Simulation summary

L12 Pb₃U, neutral antisite lead on the uranium sublattice (Pb_U), supercell size: 32 atoms; BLYP (remark: not the ground state); density of states N(E) averaged over approximately EF ± 0.4 eV 1.591 states/eV per atom; spin polarization near the Fermi level 55.90 %; total spin magnetic moment of the cell 17.71 μ_B; max. atomic spin moment ms 2.455 μ_B
Ti4Pd [I4/mmm]; HSE03; density of states N(E) averaged over approximately EF ± 0.4 eV 1.011 states/eV per atom
Y3ZrIr8 [Cm]; HSE06; density of states N(E) averaged over approximately EF ± 0.4 eV 0.503 states/eV per atom
B₂Hf₃Ir₅ [P4/mbm, No. 127], cobalt at the iridium position (Co_Ir) (4-fold site), site fraction 1/20; r2SCAN+rVV10; density of states N(E) averaged over approximately EF ± 0.4 eV 0.284 states/eV per atom
InPdTi₆ [Pm3̄, No. 200], neutral antisite titanium on the palladium sublattice (Ti_Pd), supercell size: 32 atoms; r2SCAN-L; density of states N(E) averaged over approximately EF ± 0.4 eV 1.426 states/eV per atom
MgSc₃SnZr₃ [Pm, No. 6]; SCAN+rVV10; density of states N(E) averaged over approximately EF ± 0.4 eV 1.184 states/eV per atom; enthalpy of mixing ΔH_mix from the P6̄m2 end members MgZr₆Sn and MgSc₆Sn 32.40 meV per atom
GeNi₇P₂Sb₂ [I4/mmm, No. 139]; r2SCAN+SOC; density of states N(E) averaged over approximately EF ± 0.4 eV 0.422 states/eV per atom
Hf3Zr2CN4 [R3m], neutral N vacancy (site 2 of 4), 30-atom cell; HSE06; density of states N(E) averaged over approximately EF ± 0.4 eV 0.245 states/eV per atom
In₆Rh₅ [Immm, No. 71]; PBEsol; density of states N(E) averaged over approximately EF ± 0.4 eV 0.422 states/eV per atom
Ge₃La₂Zn₆ [P6̄2m, No. 189], aluminum at the zinc position (Al_Zn) (7-fold site), site fraction 1/18; r2SCAN; density of states N(E) averaged over approximately EF ± 0.4 eV 0.204 states/eV per atom
BiMg₁₄Mn [P6̄m2, No. 187], neutral antisite manganese on the magnesium sublattice (Mn_Mg) (next to 10 Mg and 2 Mn), supercell size: 32 atoms; r2SCAN+rVV10; density of states N(E) averaged over approximately EF ± 0.4 eV 0.442 states/eV per atom; spin polarization near the Fermi level -17.07 %; max. atomic spin moment ms 4.365 μ_B
AgBiIn₆ [P4/mmm, No. 123]; GAM; density of states N(E) averaged over approximately EF ± 0.4 eV 0.446 states/eV per atom
CsCl-type AlRu, gadolinium at the ruthenium position (Gd_Ru), with 6.25% gadolinium; optB88-vdW+U; density of states N(E) averaged over approximately EF ± 0.4 eV 0.693 states/eV per atom; spin polarization near the Fermi level -0.36 %; total spin magnetic moment of the cell 7.032 μ_B; max. atomic spin moment ms 6.910 μ_B
Ca3Ru4Ge4 [I-43m]; PBEsol; density of states N(E) averaged over approximately EF ± 0.4 eV 0.538 states/eV per atom
Zr2InN [P63/mmc], Cl substituting for N, 1 in 8; r2SCAN+SOC; density of states N(E) averaged over approximately EF ± 0.4 eV 0.416 states/eV per atom
Mo₂TaTi [P4/mmm, No. 123]; MS-PBEl; density of states N(E) averaged over approximately EF ± 0.4 eV 1.192 states/eV per atom